Calculated properties

vdW-DF2 run on half-Heusler TiPtGe, iridium on the germanium site (Ir_Ge), 1 out of 8 (remark: doubtful: the moment doesn't fit the electron count, so bands are partly filled on this k-mesh) finished: cell spin magnetic moment = 0.555 Bohr magnetons, largest atomic spin magnetic moment = 0.236 Bohr magnetons
HISS run on TiSiO4 (titanium orthosilicate), slab cut parallel to the (010) plane, ≈9-Å-thick layer with the outermost O substituted by S, indices in the ordered crystal's lattice basis finished: ionization potential (IP) = 7.52 eV
HSE12 run on V7Ru intermetallic (I4/mmm), (100)-oriented surface, d_slab = 6.3 Å (remark: doubtful: it includes the strain energy of another functional's geometry) finished: surface energy γ = 3.11 J m⁻²
r²SCAN run on Bi1 P1 Sr2 Zn1 (Cmc21), tellurium on the phosphorus site (Te_P), doped with 25% tellurium finished: calculated widest band gap in the vicinity of the Fermi level = 0.211 eV, calculated energy of the lowest unoccupied state relative to the highest occupied state = 0.000 eV
LDA run on MgO (P63mc), (11-20) surface, 6.5 Å film finished: calculated VBM–CBM gap = 2.95 eV; vs experiment: bulk MgO (rocksalt, Fm-3m): band gap 7.67 eV (direct)
r2SCAN+rVV10 run on Nb2Mo3 intermetallic (P4/mmm), neutral molybdenum vacancy defect (Vac_Mo) (site 4 of 4), 40-atom supercell finished: density of states within about 0.4 eV of the Fermi energy = 0.662 states/eV per atom
r²SCAN run on Pt5PdCu4 intermetallic (P4/mmm), (110)-oriented surface, d_slab = 5.8 Å (remark: doubtful) finished: density of states within about 0.2 eV of the Fermi energy = 1.191 states/eV per atom
vdW-DF-cx run on yttrium germanide Y5Ge3 (P63/mcm), gallium on the germanium site (Ga_Ge), 1 out of 12 (remark: doubtful: it includes the strain energy of another functional's geometry) finished: substitution energy = 0.93 eV
GGA-PBEsol run on Co5Pt6Ni intermetallic (Immm) finished: cell volume per atom = 12.9 Å³/atom
r2SCAN+rVV10 run on Hf3 S4 Se6 Zr2, bismuth on the hafnium site (Bi_Hf) (next to 6 Se) in a sheet, 1 out of 6 (remark: doubtful: it includes the strain energy of another functional's geometry) finished: substitution energy = 4.56 eV
PBEsol+D3(BJ) run on GeC (germanium carbide) (P3m1), antimony on the germanium site (Sb_Ge) (site 5 of 5), doped with 20% antimony finished: cell spin magnetic moment = 1 Bohr magnetons, largest atomic spin magnetic moment = 0.809 Bohr magnetons
rSCAN run on Li2O (Fm-3m), Sc substituting for Li, 1 in 32 finished: cell spin magnetic moment = 2 Bohr magnetons, largest atomic spin magnetic moment = 0.554 Bohr magnetons